Q: What does HSE06 ΔSCF on r2SCAN+rVV10 geometries give for a surface Hf atom (bonded to 4 O, and to 2 O of the adsorbate; 0.8 Å below the adsorbate-free surface's top heavy atom) beside reacted acetylacetone (enol) (split into C5H7O2 (on Hf) and H (on O)) on bare monoclinic HfO2(001) (coverage 0.95 per nm²) (remark: its lab check passed, but had no case like this; the surface is metastable, as it has a lower form; other products may be lower; less sure for a transition metal in a compound)?
A: The core-level Hf 4f7/2 binding-energy shift (relative to the substrate's own line) is 0.00 eV.